Calculated properties

According to DFT-PBEsol, Mn2FeCo (Immm) has a longest center-to-vertex distance in the Fe coordination polyhedron of 2.400 Å. According to DFT-PBEsol, monoclinic Fe5Ni3 (C2) (uniaxial strain ε = -4.5% along [010]) has a longest center-to-vertex distance in the Fe coordination polyhedron of 2.544 Å and an average strain perpendicular to the loading direction of 1.928 %. According to DFT-PBEsol, orthorhombic Fe3Co2Ni7 (Amm2) has a longest center-to-vertex distance in the Fe coordination polyhedron of 2.485 Å. According to DFT-PBEsol, rhombohedral TiBiFe2O6 (R3) (uniaxial strain ε = +0.8% along [1-100]) (remark: not the ground state; doubtful: the result may have an error that comes from the set-up or the analysis) has a longest center-to-vertex distance in the Fe coordination polyhedron of 2.192 Å.